compound	space group	functional	E$_{mix}$ (ref. InGaAlSb$_{3}$ and InGaAlAs$_{3}$, both Imm2) [meV atom⁻¹]
InGaAlSbAs2	C2	PBEsol	10.80